First-principles data

DFT-PBEsol predicts that the polar Pca2₁ phase of HfO2 with 6.25 cat.% Al and 3.12 cat.% W (stress-free, one quasi-random Hf29Al2WO64 cell, single domain, axis 1 the long one and 3 along the polarization as counted from fluorite) (remark: not checked against measurements) has an elastic constant C44 of 85 GPa, an elastic constant C55 of 77 GPa and an elastic constant C66 of 117 GPa.
DFT-PBEsol gives migration of fluorine in the plane of the coincidence interface between Cu(111) and the N-terminated (111) face of TiN (matched at 4:3 surface cells, rotated by 30°, TiN strained by -2.4% and -2.4%) (remark: the same calculation in r2SCAN missed its lab check; an idealized interface) an activation energy including any defect formation (along [-101]) of 0.94 eV and an activation energy including any defect formation (along [1-21]) of 0.94 eV.
DFT-r2SCAN gives Ga_Si–V_Si in 4H-CSi (P6_3mc) (on the hexagonal site of Si and the quasi-cubic site of Si, net spin 3 μB at charge -2 and 2 μB at charge -3) (remark: the spin is unsure; the pair isn't bound at some charges; such barriers missed their lab check, and real ones can be far lower) a Marcus capture barrier (electron capture at charge -2) of 0.00 eV.
r2SCAN+rVV10 predicts that the reaction OH* + EtOH → OEt* + H2O (surface group's replacement) on OH-functionalized amorphous InGaZnO4 (6.9 groups/nm²) (1.16 nm² cell) (remark: one patch of a glass that a learned potential made) has a length of the new Ga-O bond in the product of 2.15 Å.